We ran DFT-PBEsol on polar orthorhombic (Pca21) HfO2 with Sc on 6.25% of the cation sites and compensating vacancies on 1.56% of the O sites ((001) film, -2% biaxial strain, Hf30Sc2O63 SQS cell, single domain, axis 1 = long axis, axis 3 ∥ P (fluorite reference)) (remark: not checked against measurements) and found that its stiffness coefficient C44 is 87 GPa, its stiffness coefficient C55 is 95 GPa and its stiffness coefficient C66 is 137 GPa.

When polar orthorhombic (Pca21) ZrO2 with N on 3.12% of the anion sites and compensating vacancies on 1.56% of the O sites ((001) film at +2% biaxial strain, Zr32O61N2 cell, single domain, axis 1 the long one and 3 along the polarization as counted from fluorite) is calculated with DFT (LDA) (remark: not checked against measurements), the stiffness coefficient C44 is 79 GPa, the stiffness coefficient C55 is 76 GPa and the stiffness coefficient C66 is 102 GPa.

We ran r2SCAN+rVV10 on polar orthorhombic (Pca21) Hf0.5Zr0.5O2 with Ho on 6.25% of the cation sites and compensating vacancies on 1.56% of the O sites (stress-free, one quasi-random Hf15Zr15Ho2O63 cell, single domain, axis 1 the long one and 3 along the polarization as counted from fluorite) (remark: not checked against measurements) and found that its stiffness coefficient C44 is 87 GPa, its stiffness coefficient C55 is 83 GPa and its stiffness coefficient C66 is 119 GPa.

When Pca2_1 Hf0.5Zr0.5O2:(Ga,Sc) with 6.25% Ga and 6.25% Sc on the cation sublattice and 3.12% charge-compensating V_O on the O sublattice (cell and ions relaxed to zero stress, single Hf14Zr14Ga2Sc2O62 SQS cell, single-domain state, 1 along the long axis, 3 along P measured from the fluorite phase) is calculated with DFT (r2SCAN) (remark: not checked against measurements; a more distorted form of the stress-free polar phase is lower), the stiffness coefficient C44 is 72 GPa, the stiffness coefficient C55 is 57 GPa and the stiffness coefficient C66 is 92 GPa.

When polar orthorhombic (Pca21) HfO2 with Y on 6.25% of the cation sites and compensating vacancies on 1.56% of the O sites ((001) film at +3% biaxial strain, one quasi-random Hf30Y2O63 cell, single domain, axis 1 the long one and 3 along the polarization as counted from fluorite) is calculated with DFT (LDA) (remark: not checked against measurements), the stiffness coefficient C44 is 83 GPa, the stiffness coefficient C55 is 62 GPa and the stiffness coefficient C66 is 97 GPa.

When polar o-ZrO2 co-doped on the cation sublattice with Al (3.12%) and Ta (3.12%) (cell and ions relaxed to zero stress, single Zr30AlTaO64 SQS cell, single-domain state, 1 along the long axis, 3 along P measured from the fluorite phase) is calculated with hybrid DFT (HSE06) (remark: not checked against measurements), the stiffness coefficient C44 is 86 GPa, the stiffness coefficient C55 is 74 GPa and the stiffness coefficient C66 is 113 GPa.

When polar orthorhombic (Pca21) ZrO2 with Ce on 12.5% of the cation sites ((111) film, -2% biaxial strain, Zr28Ce4O64 SQS cell, single domain, axis 1 = long axis, axis 3 ∥ P (fluorite reference)) is calculated with DFT-PBEsol (remark: not checked against measurements), the stiffness coefficient C44 is 74 GPa, the stiffness coefficient C55 is 76 GPa and the stiffness coefficient C66 is 111 GPa.

We ran DFT-PBEsol on polar orthorhombic (Pca21) Hf0.5Zr0.5O2 with Sb on 6.25% of the cation sites and compensating vacancies on 1.56% of the O sites (cell and ions relaxed to zero stress, single Hf15Zr15Sb2O63 SQS cell, single-domain state, 1 along the long axis, 3 along P measured from the fluorite phase) (remark: not checked against measurements) and found that its stiffness coefficient C44 is 82 GPa, its stiffness coefficient C55 is 81 GPa and its stiffness coefficient C66 is 113 GPa.